{"compound": "orthorhombic CoPSe(010)", "space_group": "Pca2_1, #29", "system": "11.1 Å thick", "method": "HSE06 hybrid DFT", "theoretical minimum direct energy gap [eV]": 1.592}
{"compound": "trigonal MnCr2O8", "space_group": "P-3, #147", "method": "mTASK", "magnetic moment [μB per atom]": 0.27}
{"compound": "Hf4Ni3P8", "space_group": "P-4m2", "method": "DFT-LDA", "electronic density of states near the Fermi level (within about 0.4 eV) [states/eV per atom]": 0.394}
{"compound": "cubic Ti3Te(111)", "space_group": "Pm-3m, #221", "system": "7.1 Å thick", "method": "HSE06 hybrid DFT", "work function Φ [eV]": 3.73}
{"compound": "tetragonal V2Ru3", "space_group": "I4/mmm, #139", "system": "neutral vanadium vacancy defect, periodic cell with 25 atoms", "method": "HSE06 hybrid DFT", "electronic density of states near the Fermi level (within about 0.4 eV) [states/eV per atom]": 0.407}
{"compound": "tetragonal FeCo2Pt", "space_group": "P4mm, #99", "method": "MVS", "magnetic moment [μB per atom]": 1.78}
{"compound": "tetragonal YRuZn2(100)", "space_group": "I4/mmm, #139", "system": "4.0 Å thick", "method": "GGA-PBEsol", "E_surf [J m⁻²]": 1.22}
{"compound": "tetragonal La6SnSb", "space_group": "P4/mmm, #123", "system": "neutral Sn vacancy defect, 32-atom supercell, referenced to the pure elements", "method": "SevenNet-l3i5 (machine-learned potential)", "defect formation energy [eV]": 2.44}
{"compound": "CdZn2SeTe2", "space_group": "I-4m2", "system": "neutral Zn vacancy, 30-atom cell, from the pure elements", "method": "PET-OMat-S (machine-learned potential)", "defect formation energy [eV]": 2.24}
{"compound": "MgAg3ZnGa", "space_group": "P21/m", "system": "(100) surface, 14.8 Å film", "method": "HSE06 hybrid DFT", "remark": "doubtful", "electronic density of states near the Fermi level (within about 0.2 eV) [states/eV per atom]": 0.291}
{"compound": "hexagonal Nb3VS6", "space_group": "P6_322, #182", "system": "Mn at the vanadium position, substituted fraction x = 1/4", "method": "HSE12", "total spin magnetic moment of the cell [Bohr magnetons]": 10.61, "max. atomic spin moment m_s [Bohr magnetons]": 4.313}
{"compound": "baryte (BaSO4)", "system": "(001)-oriented surface, 10.7 Å thick", "method": "DFT-LDA", "remark": "doubtful: it includes the strain energy of another functional's geometry", "E_surf [J m⁻²]": 0.57}
{"compound": "Zr2Ge3SiN8", "space_group": "Imm2", "system": "neutral Zr vacancy, 28-atom cell", "method": "r2SCAN meta-GGA", "theoretical largest spacing between adjacent energy levels near the Fermi level [eV]": 0.647, "theoretical electronic gap between occupied and empty levels [eV]": 0.000}
{"compound": "triclinic Hf5Nb4C6", "space_group": "P1, #1", "method": "r2SCAN meta-GGA", "remark": "doubtful: it includes the strain energy of another functional's geometry", "enthalpy of formation [eV/atom]": -0.87}
{"compound": "orthorhombic MgPd6Zn5", "space_group": "Cmmm, #65", "method": "PET-OMAD-S (machine-learned potential)", "Voigt–Reuss–Hill shear modulus [GPa]": 56.20, "Young's modulus E in the Hill approximation [GPa]": 149.0, "Voigt-Reuss-Hill Poisson ratio ν_VRH": 0.326, "longitudinal acoustic velocity (polycrystalline average) [km s⁻¹]": 4.706, "shear sound speed (polycrystalline) [km s⁻¹]": 2.393, "Debye temperature from elastic wave velocities [K]": 331.6}
{"compound": "orthorhombic Zr4N(110)", "space_group": "Cmce, #64", "system": "11.1 Å thick", "method": "DFT-LDA", "electronic density of states near the Fermi level (within about 0.2 eV) [states/eV per atom]": 0.972}
{"compound": "tetragonal Sc3Zn2Ga", "space_group": "P4/mmm, #123", "system": "neutral H interstitial defect, 24-atom supercell, referenced to the pure elements", "method": "WC", "remark": "doubtful: it includes the strain energy of another functional's geometry", "defect formation energy [eV]": -0.51}
{"compound": "tetragonal MnBi2Se4", "space_group": "I4_1/amd, #141", "system": "neutral antisite Se on the Bi sublattice, periodic cell with 28 atoms", "method": "r2SCAN meta-GGA", "remark": "doubtful", "total spin magnetic moment of the cell [Bohr magnetons]": 0.999}
{"compound": "rhombohedral MgNiO3(0001)", "space_group": "R-3, #148", "system": "4.5 Å thick", "method": "PBEsol+DMFT", "largest long-lived d-shell local moment in the paramagnetic state [Bohr magnetons]": 0.034, "highest instantaneous on-site magnetic moment of the d electrons [Bohr magnetons]": 1.168}
{"compound": "Sc2IrAl", "space_group": "P4/mmm", "system": "(110) surface, 4.7 Å film", "method": "r2SCAN meta-GGA", "mean nearest-neighbour (NN) spacing [Å]": 2.711, "distance between the top and bottom atomic planes of the slab [Å]": 2.429, "shortest interatomic contact [Å]": 2.638}
{"compound": "rhombohedral Cu2IrBr6", "space_group": "R-3, #148", "method": "r2SCAN+D3(BJ)-ATM", "remark": "doubtful: it includes the strain energy of another functional's geometry", "enthalpy of formation [eV/atom]": -0.56}
{"compound": "Ag2Cu", "space_group": "P4/nmm", "system": "(100) surface, 9.9 Å film", "method": "r2SCAN meta-GGA", "mean nearest-neighbour (NN) spacing [Å]": 2.628, "distance between the top and bottom atomic planes of the slab [Å]": 8.662, "shortest interatomic contact [Å]": 2.396}
{"compound": "tetragonal La2ScAg(110)", "space_group": "P4mm, #99", "system": "15.1 Å thick", "method": "r2SCAN meta-GGA", "electronic density of states near the Fermi level (within about 0.2 eV) [states/eV per atom]": 1.218}
{"compound": "hexagonal TiCu2(10-10)", "space_group": "P6_3/mmc, #194", "system": "12.5 Å thick", "method": "GGA-PBEsol", "magnetic moment [μB per atom]": 0.38}
{"compound": "monoclinic Mg4FePt5Pd4", "space_group": "C2/m, #12", "system": "short dopant–dopant distance", "method": "r2SCAN meta-GGA", "shortest Fe–Fe distance [Å]": 2.574}
{"compound": "cubic RbK2P(110)", "space_group": "Fm-3m, #225", "system": "14.0 Å thick", "method": "HISS", "remark": "doubtful: it includes the strain energy of another functional's geometry", "E_surf [J m⁻²]": 0.31}
{"compound": "ScNbPt2Sn2", "space_group": "Pmn21", "system": "(100) surface, 4.4 Å film", "method": "rev-vdW-DF2", "E_vac − E_VBM [eV]": 4.40}
{"compound": "monoclinic Cd5HgS3Te2Se", "space_group": "Cm, #8", "method": "PET-OMAD-S (machine-learned potential)", "volume [Å³ per atom]": 28.3}
{"compound": "monoclinic IrCo5", "space_group": "Cm, #8", "system": "neutral Co vacancy defect (site 1 of 5), 36-site supercell, μ_Co at the Co-rich limit", "method": "PET-OMat-S (machine-learned potential)", "defect formation energy [eV]": 1.68}
{"compound": "hexagonal MoAl5", "space_group": "P6_322, #182", "system": "Sn at the Al position (site 2 of 3), substituted fraction x = 1/30", "method": "TM", "remark": "doubtful: it includes the strain energy of another functional's geometry", "ΔE_sub [eV]": 0.76}
{"compound": "chalcopyrite AgAlS2", "space_group": "I-42d", "system": "Cd substituting for Ag, 1 in 8", "method": "DFT-LDA", "remark": "doubtful: it includes the strain energy of another functional's geometry", "ΔE_sub [eV]": 1.01}
{"compound": "Zr5Sb3Se", "space_group": "P63/mcm", "system": "neutral Zr vacancy (5-fold site), 36-atom cell, from the pure elements", "method": "r2SCAN meta-GGA", "defect formation energy [eV]": 1.04}